rVV10 run on NpSeO5 (P21/m), sheet, 2 layers thick (remark: doubtful: the run may have ended in a false, metastable or unconverged electronic or spin state) finished: mean NN distance = 1.760 angstrom, separation of the outermost nuclei along the surface normal = 8.717 angstrom, average interlayer distance d = 5.300 angstrom
DFT-r2SCAN run on TiMoAlC (11-20) (P63mc), film thickness 4.5 Å finished: mean NN distance = 2.205 angstrom, distance between the top and bottom atomic planes of the slab = 3.023 angstrom, smallest interatomic separation = 1.982 angstrom
DFT-PBEsol run on NaNpCO5 (Pmn21), (100) surface, 9.7 Å film finished: mean NN distance = 1.599 angstrom, distance between the top and bottom atomic planes of the slab = 9.999 angstrom, smallest interatomic separation = 1.250 angstrom
DFT-r2SCAN run on Y2PtAg (110) (P4/mmm), film thickness 5.0 Å finished: mean NN distance = 2.830 angstrom, distance between the top and bottom atomic planes of the slab = 2.555 angstrom, smallest interatomic separation = 2.789 angstrom
DFT-r2SCAN run on AgAl3 (010) (Pmmn), film thickness 4.0 Å finished: mean NN distance = 2.673 angstrom, distance between the top and bottom atomic planes of the slab = 2.221 angstrom, smallest interatomic separation = 2.646 angstrom
DFT-PBEsol run on Ti2C, (100) film, thickness of about 10 Å, with substitution of the outermost Ti by Ta finished: mean NN distance = 2.095 angstrom, separation of the outermost nuclei along the surface normal = 8.852 angstrom, nearest-neighbor distance between a substituted site and the rest of the film = 2.068 angstrom
DFT-PBEsol run on MnPdTe4, (010) film, t_film ≈ 8 Å, surface ∥ parent {11-20}_hex, Fe replacing the outermost Mn finished: mean NN distance = 2.560 angstrom, separation of the outermost nuclei along the surface normal = 5.986 angstrom, nearest-neighbor distance between a substituted site and the rest of the film = 2.434 angstrom
r²SCAN+rVV10 run on CoCl3 (P-31m), sheet, 4 layers thick finished: mean NN distance = 2.238 angstrom, separation of the outermost nuclei along the surface normal = 19.75 angstrom, average interlayer distance d = 5.739 angstrom
DFT-r2SCAN run on NbCuAl (110) (I4mm), film thickness 4.1 Å finished: mean NN distance = 2.529 angstrom, distance between the top and bottom atomic planes of the slab = 2.230 angstrom, smallest interatomic separation = 2.452 angstrom
DFT-r2SCAN run on MoCr2 (10-10) (P63/mmc), film thickness 4.1 Å finished: mean NN distance = 2.300 angstrom, distance between the top and bottom atomic planes of the slab = 2.214 angstrom, smallest interatomic separation = 2.234 angstrom
r²SCAN+D3(BJ) run on Bi2Sb4SeTe8 (C2/m), sheet, 2 layers thick finished: mean NN distance = 3.007 angstrom, separation of the outermost nuclei along the surface normal = 17.77 angstrom, average interlayer distance d = 10.37 angstrom
DFT-r2SCAN run on LaRu2Si2N (100) (I4/mmm), film thickness 6.1 Å finished: mean NN distance = 2.090 angstrom, distance between the top and bottom atomic planes of the slab = 4.103 angstrom, smallest interatomic separation = 1.731 angstrom
r²SCAN+D3(BJ) run on Ta2Te2Se (C2/m), sheet, 2 layers finished: mean NN distance = 2.679 angstrom, separation of the outermost nuclei along the surface normal = 11.34 angstrom, average interlayer distance d = 6.949 angstrom
DFT-r2SCAN run on Nb2Pt (101) (I4/mcm), film thickness 12.0 Å finished: mean NN distance = 2.652 angstrom, distance between the top and bottom atomic planes of the slab = 10.44 angstrom, smallest interatomic separation = 2.584 angstrom
DFT-r2SCAN run on Rh2CuAl (Fm-3m), (110) surface, 8.3 Å film finished: mean NN distance = 2.522 angstrom, distance between the top and bottom atomic planes of the slab = 6.464 angstrom, smallest interatomic separation = 2.505 angstrom
DFT-PBEsol run on SrPuO4 (11-20) (R-3m), film thickness 5.8 Å finished: mean NN distance = 2.083 angstrom, distance between the top and bottom atomic planes of the slab = 4.250 angstrom, smallest interatomic separation = 1.924 angstrom